First-principles data

Task: estimate the r2SCAN result for Fe on C's site in 4H-SiC (space group P63mc) (on the 2a site with 4 Si neighbours at a mean 1.89 Å).
Answer: distance from the Fe atom to its nearest neighbour, C (charge +3) 2.03 Å, displacement of the Fe atom from the lattice site (charge +3) 1.54 Å, distance from the Fe atom to its nearest neighbour, Si (charge +2) 2.15 Å, displacement of the Fe atom from the lattice site (charge +2) 1.02 Å, distance from the Fe atom to its nearest neighbour, Si (charge +1) 2.09 Å and displacement of the Fe atom from the lattice site (charge +1) 1.12 Å

Task: estimate the ωB97M-V/SMD//B3LYP-D4 result for the first intermediate in the aqueous cleavage of the Ge-N bond of Ge(OH)3-NHGeH3 (a cluster model of germanium oxynitride) by F⁻ (3 further explicit waters, etchant at 1 mol/L, associative path; at this point: adduct).
Answer: Ge-N Wiberg bond order (bond to the leaving group) 0.78, intrinsic atomic orbital charge on the central Ge 1.69 e, intrinsic atomic orbital charge on the leaving N -1.05 e and Ge-F Wiberg bond order (new bond) 0.38

Task: estimate the a collision-limit estimate on r²SCAN-D4//PBE0-D3(BJ) result for the gas-phase reaction CoCl2(SMe2) → CoCl2 + Me2S (remark: not checked against measurements).
Answer: log10 of an upper bound on the high-pressure rate constant in s⁻¹ (200 °C) 5.5, log10 of an upper bound on the high-pressure rate constant in s⁻¹ (300 °C) 7.4 and log10 of an upper bound on the high-pressure rate constant in s⁻¹ (400 °C) 8.8

Task: estimate the HSE06 result for B replacing Hf in 1T-HfS₂ (remark: not checked against measurements).
Answer: transition level above valence band (+1/-1) 0.60 eV and transition level below conduction band (+1/-1) 1.24 eV

Q: What does binary-encounter-Bethe (BEB) theory on Hartree-Fock orbitals with an ωB97M-V threshold give for gaseous CaCl (name: calcium monochloride) (remark: not checked against measurements)?
A: The electron-impact ionization rate coefficient (Maxwellian electrons, kT = 2 eV) is 2.6e-15 m³/s, the electron-impact ionization rate coefficient (Maxwellian electrons, kT = 3 eV) is 9.8e-15 m³/s, the electron-impact ionization rate coefficient (Maxwellian electrons, kT = 5 eV) is 3.3e-14 m³/s and the electron-impact ionization rate coefficient (Maxwellian electrons, kT = 10 eV) is 1e-13 m³/s.

Task: estimate the HSE06 ΔSCF on r²SCAN+rVV10 geometries result for an In atom (in C2H6In; bonded to 2 C, and to O of the surface) of reacted InMe3 (split into C2H6In (on O) and CH3 (on Si)) on amorphous SiO₂ with 4.1 Si-CH₃ groups/nm² (areal coverage of 0.69 per square nanometer) (remark: not checked against measurements; one small patch, and a learned potential made the glass; other products may be lower).
Answer: core-level In 3d5/2 binding-energy shift (relative to In bonded to 3 C in gaseous InMe3) 0.09 eV

Task: estimate the HSE06 result for monoclinic (P21/c) ZrO2 with Sb on 6.25% of the cation sites and compensating vacancies on 1.56% of the O sites (stress-free, one quasi-random Zr30Sb2O63 cell).
Answer: mean static permittivity (at fixed strain) 20.1, lowest principal static permittivity (at fixed strain) 17.6, middle principal static permittivity (at fixed strain) 20.8 and highest principal static permittivity (at fixed strain) 21.9

Q: What does rev-vdW-DF2//r²SCAN+rVV10 give for pyridine adsorbed on amorphous InGaZnO4 with 6.9 OH per nm² (coverage 0.86 per nm², intact) (remark: not checked against measurements; one small patch, and a learned potential made the glass; the surface is metastable, as it has a lower form; a bond of the surface opens)?
A: The adsorption energy (negative if bound) is -1.01 eV.

Q: What does r²SCAN+rVV10 give for wurtzite-type AlN with erbium substituted on 16.7% of the cation sites (zero stress, one Al₄₀Er₈N₄₈ SQS supercell, coherent switching path through the planar layered-hexagonal structure) (remark: this method missed its lab check; real films switch at far lower fields)?
A: The intrinsic coercive field from the path's steepest slope (forward) is 27.0 MV/cm and the intrinsic coercive field from the path's steepest slope (backward) is 26.7 MV/cm.

Q: What does rev-vdW-DF2//r²SCAN+rVV10 give for HfCl4 adsorbed on a full inhibitor layer of (dimethylamino)trimethylsilane (bound by SiMe3(NMe2) → SiC5H14N* + ½ H2; 2.0 per nm²) on bare Cu(100) (1.01 nm² cell) (remark: not checked against measurements; it binds more strongly between the inhibitors)?
A: The molecular adsorption energy (negative if bound) is -0.74 eV.

Task: estimate the r²SCAN+rVV10 result for wurtzite AlN with Be on 12.5% of the cation sites and Si on 12.5% of the cation sites (stress-free, one quasi-random Al36Be6Si6N48 cell).
Answer: density 3.264 g/cm³, effective polar phonon frequency (perpendicular to c) 660 cm-1 and effective polar phonon frequency (along c) 607 cm-1

Task: estimate the r²SCAN+rVV10 result for vacancy-compensated Sc-doped Hf₀.₅Zr₀.₅O₂ (monoclinic, P21/c) with 6.25% Sc on cation sites and 1.56% vacancies on O sites (εxx = εyy = -2% referred to the polar phase's (111) plane, this phase's own lowest-energy orientation, one SQS realization, Hf₁₅Zr₁₅Sc₂O₆₃) (remark: the monoclinic phase is strongly distorted).
Answer: mean Bader charge of Sc 2.12 e, mean Bader charge of Hf 2.72 e, mean Bader charge of Zr 2.69 e and mean Bader charge of O -1.35 e

Q: What does r2SCAN give for WGe2 (space group Pnma) (r2SCAN structure, axes b < a < c)?
A: The ballistic conductance per area (across the (111) plane) is 0.113 ×10¹⁵ S/m².

Task: estimate the rev-vdW-DF2//r²SCAN+rVV10 result for the reaction Si2H6(g) → SiH3* + SiH3* (dissociative adsorption) at the two atoms of one dimer (bare Si and bare Si) on otherwise Br-saturated Si(001)(2×1) (surface supercell of 2.36 nm²) (remark: r2SCAN+rVV10 missed its lab check on barriers).
Answer: activation barrier (from the adsorbed state) 0.74 eV, transition-state energy (relative to the separated reactants) 0.16 eV, reverse barrier 2.46 eV and overall barrier (largest rise from any state to a later one) 0.74 eV

Q: What does ωB97M-V//ωB97X-D3(BJ) give for the gas-phase dissociation W(tBu)F5⁺ (in loosely held pieces) → WF5⁺ + tBu (remark: not checked against measurements)?
A: The dissociation energy at 0 K is 2.91 eV.

Q: What does transition-state theory on ωB97M-V//r²SCAN+rVV10 give for the reaction O-H* + HfCp2Me2 → O-Hf(C5H5)2Me* + CH4 (HfCp2Me2 = bis(cyclopentadienyl)dimethylhafnium) at a full inhibitor layer of aniline (bound by aniline + OH* → C6H6N* + H2O; 4.2 per nm²), less one molecule per cell, on amorphous HfO2 with 6.7 OH per nm² (1.19 nm² cell, gas at 10 Pa) (remark: not checked against measurements; a surface atom is drawn up, over an unknown barrier; one patch of a glass that a learned potential made; with estimated vibrations)?
A: The log10 of the net rate per site in s⁻¹, ignoring competing reactions (150 °C) is -17.9, the log10 of the net rate per site in s⁻¹, ignoring competing reactions (250 °C) is -15.0 and the log10 of the net rate per site in s⁻¹, ignoring competing reactions (350 °C) is -13.0.

Task: estimate the r2SCAN result for Cl at the Σ9 (221)[11̄0] symmetric tilt grain boundary in fcc Ir (replacing Ir, 2.25 solute atoms per nm²).
Answer: shortest Cl-Ir distance 2.37 Å, Bader charge of the Cl solute -0.32 e and expansion normal to the boundary, relative to the clean one 0.04 Å

Q: What does LC-ωPBE-D3(BJ)/SMD//B3LYP-D4 give for the aqueous oxidation of the Si-H bond of Si(SiH3)(CH3)(OH)-H (a cluster model of silicon with carbon) by peracetic acid (reactants plus 3 explicit H2O, etchant conc. 1 M, multistep oxidative route) (remark: this method missed its lab check; a lower path may exist)?
A: The Gibbs energy barrier at 25 °C (largest rise from the reactants or any minimum reached first) is 138.9 kJ/mol and the log10 of the Eyring rate per bond in s⁻¹ (25 °C, 1 mol/L of etchant) is -11.5.

Task: estimate the HSE06 on r²SCAN geometries result for an O atom (bonded to 2 In, 1 Ga and 1 Zn; 3.72 Å from the defect) at interstitial H (charge +1; as a hydroxyl; nearest metals Zn at 2.3 Å, Ga at 2.5 Å, Zn at 2.5 Å, In at 2.6 Å and Zn at 2.9 Å) in amorphous multicomponent oxide with In, Ga and Zn cations in a mole ratio of 1:1:4 (remark: such values missed their lab check; a learned potential made the glass; includes a lasting rearrangement of the glass; the sign means little, as η is near 1).
Answer: quadrupole coupling C_Q of ¹⁷O -2.37 MHz

Task: estimate the r2SCAN result for an O vacancy near the nitrided SiO₂/4H-SiC interface (polar faces) (3.9 Å inside amorphous SiO₂ from interface 1 between nitrided SiO₂ and the (0001) Si face of 4H-SiC, 2-fold Si-coordinated site) (remark: one site in one model; shallow levels aren't counted).
Answer: stable charge across the gap of 4H-SiC 0.00 e

Q: What does HSE06 (partly with r²SCAN force constants) + T-matrix and Boltzmann transport give for the F interstitial in cubic C (space group Fd3̄m) (q = +1, defect density 1×10²⁰ cm⁻³, without phonon-carrier scattering) (remark: the same calculation in r2SCAN missed its lab check on dopants that give free carriers; from a small supercell, whose images affect the defect strongly; rough, as an atom is too loosely held to be harmonic)?
A: The mean phonon-defect scattering rate (4 THz) is 0.20 ns⁻¹, the mean phonon-defect scattering rate (6 THz) is 0.91 ns⁻¹, the mean phonon-defect scattering rate (8 THz) is 4.8 ns⁻¹, the mean phonon-defect scattering rate (12 THz) is 110 ns⁻¹, the mean phonon-defect scattering rate (16 THz) is 61 ns⁻¹ and the mean phonon-defect scattering rate (24 THz) is 81 ns⁻¹.

Task: estimate the LAK on r²SCAN geometries result for an O atom (bonded to 1 In, 1 Ga and 1 Zn; 3.82 Å from the defect) at an O vacancy (charge +2; the missing O was bonded to 2 Ga and 1 Zn; nearest metals Zn at 1.6 Å, Ga at 2.4 Å, Ga at 2.7 Å, Zn at 3.5 Å and Ga at 3.5 Å) in amorphous multicomponent oxide with In, Ga and Zn cations in a mole ratio of 2:3:1 (remark: such values missed their lab check; a learned potential made the glass).
Answer: quadrupole coupling C_Q of ¹⁷O 3.67 MHz

Q: What does transition-state theory with Eckart tunneling on PBE0-D3(BJ)//ωB97X-D3(BJ) give for the vapor-phase conversion of SnCl₄ and BH₃ into SnHCl₃ and BH₂Cl by exchange of ligands (remark: not checked against measurements; overstated, as the saddle lies below the reactants)?
A: The log10 of the rate constant in cm³ molecule⁻¹ s⁻¹ (100 °C, high-pressure limit) is -11.5, the log10 of the rate constant in cm³ molecule⁻¹ s⁻¹ (200 °C, high-pressure limit) is -11.8, the log10 of the rate constant in cm³ molecule⁻¹ s⁻¹ (300 °C, high-pressure limit) is -11.9 and the log10 of the rate constant in cm³ molecule⁻¹ s⁻¹ (400 °C, high-pressure limit) is -11.9.

Q: What does r²SCAN-D4//ωB97X-D3(BJ) give for gaseous NbF4Cl (name: chlorotetrafluoroniobium) (remark: not checked against measurements)?
A: The vertical ionization energy is 12.69 eV, the adiabatic ionization energy is 11.26 eV, the vertical electron affinity is 1.29 eV, the adiabatic electron affinity is 2.04 eV and the anion vertical detachment energy is 2.52 eV.

Q: What does ωB97M-V//ωB97X-D3(BJ) give for gaseous TiF3(NMe2) (name: (dimethylamido)trifluorotitanium)?
A: The change in the cation's energy on relaxing from the neutral's geometry is -0.60 eV and the change in the anion's energy on relaxing from the neutral's geometry is -0.79 eV.

Task: estimate the PBE0-D3(BJ)/SMD//B3LYP-D4 result for the aqueous cleavage of the Si-N bond of Si(SiH3)(NH2)2-NHSiH3 (a cluster model of silicon-rich nitride) by HF (3 additional explicit H₂O, etchant at 1 mol L⁻¹, associative reaction path) (remark: this method missed its lab check; in ωB97M-V/SMD it lies below a neighboring minimum, so is no barrier from that side).
Answer: Gibbs energy of the first transition state relative to the separated reactants (Si-F forms, 25 °C) 10.6 kJ/mol, Gibbs energy of the second transition state relative to the separated reactants (2 H transfers, 25 °C) -7.9 kJ/mol, Gibbs energy of the fourth transition state relative to the separated reactants (H transfer, 25 °C) -20.0 kJ/mol and Gibbs energy of the sixth transition state relative to the separated reactants (Si-N breaks, 25 °C) -10.1 kJ/mol

Task: estimate the harmonic transition-state theory on optB88-vdW//rev-vdW-DF2 result for the reaction CH2* → CH* + H* on Ru(10-11) (remark: the same calculation in rev-vdW-DF2 missed its lab check on barriers).
Answer: log10 of the forward rate constant in s⁻¹ (200 °C) 12.0, log10 of the forward rate constant in s⁻¹ (300 °C) 12.2, log10 of the forward rate constant in s⁻¹ (400 °C) 12.3 and log10 of the backward rate constant in s⁻¹ (300 °C, per site at unit coverages) 4.2

Task: estimate the ωB97M-V//ωB97X-D3(BJ) result for the gas-phase dissociative electron attachment e⁻ + Ge(OH)(hfac) → Ge(hfac)⁻ + OH (hfac: hexafluoroacetylacetonato) (remark: not checked against measurements; a ground state's spin is unsure).
Answer: thermochemical threshold energy at 0 K 2.26 eV

Task: estimate the HSE06 ΔSCF on r²SCAN geometries result for a vacancy–C defect pair (Va_B–C_B) in cubic BN (space group F4̄3m) (charge -2, atom: N with 3 B at 1.46 Å, 1.7 Å from the defect) (remark: such values missed their lab check).
Answer: core-level N 1s binding-energy shift (relative to the perfect crystal) -3.82 eV

Q: What does B2GP-PLYP-D3(BJ)//ωB97X-D3(BJ) give for gaseous PO(OMe) (name: methoxooxophosphorus) (remark: not checked against measurements)?
A: The vertical ionization energy is 10.94 eV, the adiabatic ionization energy is 10.41 eV, the adiabatic electron affinity is 0.23 eV and the anion vertical detachment energy is 0.66 eV.

Q: What does B3LYP-D4/C-PCM give for the aqueous oxidation of the Si-C bond of SiF3-CH3 (a cluster model of a low-k organosilicate) by peracetic acid (reactants plus 3 explicit H2O, etchant conc. 1 M, multistep oxidative route) (remark: this method missed its lab check)?
A: The Gibbs energy rise at 25 °C (between the two points that set ωB97M-V's barrier) is 113.3 kJ/mol.

Q: What does transition-state theory on r²SCAN+rVV10 give for the reaction BH3(g) → BH2* + H* (dissociative adsorption) at neighbouring atoms of two dimers in one row (bare Ge and bare Ge) on clean (001) surface of silicon with 2×1 periodicity (surface supercell of 2.36 nm²) (remark: this method missed its lab check on barriers; a higher saddle may lie on the way)?
A: The log10 of the rate constant of crossing the barrier in s⁻¹ (from the adsorbed state, 400 °C) is 5.6, the log10 of the rate constant of crossing the barrier in s⁻¹ (from the adsorbed state, 600 °C) is 7.4, the log10 of the rate constant of crossing the barrier in s⁻¹ (from the adsorbed state, 800 °C) is 8.5 and the log10 of the rate constant of crossing the barrier in s⁻¹ (from the adsorbed state, 1000 °C) is 9.3.